First-principles data

ordered SnTe1.5Se0.5 (space group R-3m)
functional: DFT (PBEsol)
C44: 9.66 GPa
Poisson's ratio (Hill): 0.354
longitudinal wave velocity of the polycrystalline aggregate: 2.524 km/s
aggregate shear-wave velocity VS: 1.200 km/s
Debye temperature from elastic constants: 129.4 K

AgIrRu2 (space group Pmm2), +0.5% biaxial strain in the (001) plane
functional: PET-OMAD-S (machine-learned potential)
volume: 14.3 Å^3/atom

zinc-blende BeS (space group F-43m), +1.5% uniaxial strain along [001], other dimensions held
functional: r2SCAN meta-GGA
calculated lowest direct bandgap: 6.184 eV

MoTaW2 (space group P4/mmm)
functional: DFT (PBEsol)
remark: without LO-TO splitting
top zone-centre optical mode: 235 cm⁻¹